Calculated properties

r2SCAN predicts that trigonal CaAg2S2 (space group P-3m1, #164) has an electronic dielectric constant of 6.46, an ionic contribution to the dielectric constant of 8.06, an index of refraction of 2.54, a n_max − n_min of 0.084, a R (below Eg) of 0.189 and an electronic dipole polarizability of 16.0 Å³ per formula unit.
Measurements on Na3AlF6 (P21/c) find a static permittivity of 8.13 (cryolite). r2SCAN gives cryolite (Na3AlF6) a static relative permittivity of 6.1.